Compound	Symmetry	Case	Method	Remark	Result
β-Si3N4	P6_3/m	Ti_Si-V_N complex, N site with Si coordination number 3 and average bond distance 1.73 Å, supercell moment 0 μB for charge -1, 1 μB for charge -2, metastable atomic arrangement for charge -2	DD-r2SCAN	such values missed their lab check	E_em^vert (e⁻ capture, initial q = -1) 1.66 eV; E_abs for electron photoemission to the conduction band from q = -2 (vertical) 2.99 eV; vertical transition energy for radiative hole capture, initial charge state -2 3.96 eV; Franck-Condon photoionization energy for hole release from charge -1 5.29 eV
C	Fd-3m	Nb on C's site, net spin 1 μB at charge 0 and 2 μB at charge -1	DD-r2SCAN	such values missed their lab check	E_em^vert (e⁻ capture, initial q = 0) 1.79 eV; E_abs for electron photoemission to the conduction band from q = -1 (vertical) 1.89 eV; vertical transition energy for radiative hole capture, initial charge state -1 3.70 eV; Franck-Condon photoionization energy for hole release from charge 0 3.80 eV
wurtzite AlN	-	Be_Al-V_N complex, overall spin moment 0 μB when the defect charge is 0, 1 μB when it is -1	DD-r2SCAN	such values missed their lab check	E_em^vert (e⁻ capture, initial q = 0) 0.18 eV; E_abs for electron photoemission to the conduction band from q = -1 (vertical) 1.91 eV; vertical transition energy for radiative hole capture, initial charge state -1 4.74 eV; Franck-Condon photoionization energy for hole release from charge 0 6.47 eV
monoclinic ZrO2	P21/c	Fe on Zr's site, net spin 4 μB at charge 0 and 5 μB at charge -1	HISS	the spin is unsure; such values missed their lab check	E_em^vert (e⁻ capture, initial q = 0) 3.88 eV
HfZrO4	Pc	Ti_Hf, overall spin moment 0 μB when the defect charge is 0, 1 μB when it is -1	DD-r2SCAN	the host also self-traps holes; such values missed their lab check	vertical transition energy for radiative hole capture, initial charge state -1 2.87 eV; Franck-Condon photoionization energy for hole release from charge 0 5.13 eV
zincblende GaAs	-	Rh_Ga, overall spin moment 2 μB when the defect charge is 0, 3 μB when it is -1	HISS	the spin is unsure; such values missed their lab check	E_em^vert (e⁻ capture, initial q = 0) 0.92 eV; E_abs for electron photoemission to the conduction band from q = -1 (vertical) 1.26 eV; vertical transition energy for radiative hole capture, initial charge state -1 0.46 eV; Franck-Condon photoionization energy for hole release from charge 0 0.80 eV
monoclinic HfO2	-	N_O-N_O complex, at O sites with 3 Hf neighbors (average 2.08 Å) and 3 Hf neighbors (average 2.08 Å), spin moment 2 μB in the +2 charge state and 1 μB in the +1 charge state	DFT (r2SCAN)	the spin is unsure; the host also self-traps holes; such energies were too low in their lab check	vertical transition energy for radiative hole capture, initial charge state +1 0.62 eV; Franck-Condon photoionization energy for hole release from charge +2 2.94 eV
bixbyite In2O3	Ia-3	Zn_In, In site with O coordination number 6 and average bond distance 2.19 Å, supercell moment 1 μB for charge 0, 0 μB for charge -1, metastable atomic arrangement for charge 0	DD-r2SCAN	the same atoms are lower as another defect; the host also self-traps holes; such values missed their lab check	vertical transition energy for radiative hole capture, initial charge state -1 0.57 eV; Franck-Condon photoionization energy for hole release from charge 0 2.67 eV
quartz (SiO2)	P3_221	S_O-H_i complex, overall spin moment 1 μB when the defect charge is 0, 0 μB when it is -1, metastable arrangement when it is 0	hybrid DFT (HSE06)	one charge is never the lowest (negative U); such energies were too low in their lab check	E_em^vert (e⁻ capture, initial q = 0) 2.44 eV; E_abs for electron photoemission to the conduction band from q = -1 (vertical) 5.17 eV; vertical transition energy for radiative hole capture, initial charge state -1 2.65 eV; Franck-Condon photoionization energy for hole release from charge 0 5.38 eV
anatase (TiO2)	-	Sc_Ti, overall spin moment 0 μB when the defect charge is +1, 1 μB when it is 0	HISS	the same atoms are lower as another defect; the spin is unsure; may be a broken-symmetry spin state; such values missed their lab check	E_em^vert (e⁻ capture, initial q = +1) 1.55 eV
4H-SiC	P6_3mc	P_Si-V_C complex, carbon and silicon sites both quasi-cubic, net magnetic moments of 0 and 1 μB for charge states +1 and 0 respectively, charge state +1 in a metastable configuration	HISS	such values missed their lab check	E_em^vert (e⁻ capture, initial q = +1) 0.71 eV; E_abs for electron photoemission to the conduction band from q = 0 (vertical) 1.88 eV; vertical transition energy for radiative hole capture, initial charge state 0 1.80 eV; Franck-Condon photoionization energy for hole release from charge +1 2.97 eV
cubic Y2O3	-	Cu_Y, Y site with O coordination number 6 and average bond distance 2.28 Å, supercell moment 1 μB for charge +1, 2 μB for charge 0, metastable atomic arrangement for charge 0	hybrid DFT (HSE06)	such energies were too low in their lab check	E_em^vert (e⁻ capture, initial q = +1) 3.32 eV
diamond cubic Si	-	As_Si-Ni_i complex, overall spin moment 0 μB when the defect charge is +1, 1 μB when it is 0	HISS	the pair isn't bound at some charges; depends on the cell's size; such values missed their lab check	vertical transition energy for radiative hole capture, initial charge state 0 1.39 eV; Franck-Condon photoionization energy for hole release from charge +1 1.41 eV